Simulation summary

| compound | symmetry | functional | Coulomb repulsion μ* for phonons of 25 meV |
|---|---|---|---|
| LaPd3S4 | Pm-3n | a calculation of the electrons' pair interaction (RPA screening on LDA's bands, with Morel-Anderson retardation) | 0.16 |
| Cr3Si-type V3Ni | - | a calculation of the electrons' pair interaction (RPA screening on LDA's bands, with Morel-Anderson retardation) | 0.12 |